First-principles data

PET-OMat-S (machine-learned potential) run on TiTa₂Mo₃ (space group P4/mmm), neutral V_Ta center, 24-atom cell, μi = μi(pure element) finished: formation energy E_f = 4.26 eV
DFT-r2SCAN run on HgZn₃Se₂Te₂ (space group P3m1), Sb_Se center (next to 4 Zn), 1/8 substitution finished: theoretical widest DOS gap near the Fermi level EF = 0.562 eV, theoretical energy gap between occupied and unoccupied states = 0.000 eV
HISS run on Sc₂IrNi₃ (space group R-3m), Lu_Sc center, 1/8 substitution finished: N(E) within ~0.4 eV of EF = 0.539 states/eV per atom
v2-sregTM run on Pd₅In₂Ge (space group Pbam) finished: N(E) within ~0.4 eV of EF = 0.362 states/eV per atom
DFT-r2SCAN run on BaSr₂O (space group Fd-3m), Hf_Sr center, 1/16 substitution finished: theoretical energy gap between occupied and unoccupied states = 0.000 eV
DFT-PBEsol run on L12 PdCu₃ (space group Pm-3m), In_Cu center, 1/24 substitution (remark: doubtful) finished: ΔE_sub = -0.65 eV
DFT-PBEsol run on anti-CdCl2-type yttrium hypocarbide(11-20) surface, 10.7 Å thin film finished: surface energy = 1.37 J/m2
PBEsol+SOC run on dilanthanum trisulfide (space group C2/m), Bi_S center (site 2 of 2), doped with 16.7% bismuth (remark: doubtful: the moment doesn't fit the electron count, so bands are partly filled on this k-mesh) finished: net spin magnetization integrated over the cell = 0.609 Bohr magnetons, largest on-site spin moment = 0.182 Bohr magnetons, maximum absolute site-resolved orbital moment m_orb = 0.099 Bohr magnetons
PET-OMat-S (machine-learned potential) run on TaIr (space group I41/amd) finished: elastic stiffness constant C44 = 109.7 GPa, Poisson's ratio (Voigt–Reuss–Hill average) = 0.344, polycrystalline longitudinal sound velocity = 4.520 km/s, transverse acoustic velocity vT in polycrystalline form = 2.203 km/s, Debye characteristic temperature from elastic data = 291.1 K
DFT-r2SCAN run on CdHg₂Zn₂Se₅(0 1 0) surface (space group Imm2), 6.3 Å thin film finished: theoretical minimum direct band gap = 1.240 eV
DFT-PBEsol run on LuAuSi (space group P-6m2) (remark: doubtful) finished: N(E) within ~0.4 eV of EF = 0.260 states/eV per atom
DFT-HSE06 run on spinel dimagnesium silicate finished: theoretical widest DOS gap near the Fermi level EF = 6.995 eV, theoretical energy gap between occupied and unoccupied states = 6.995 eV [expt.: Mg2SiO4 (forsterite, Pnma): band gap 7.8 eV]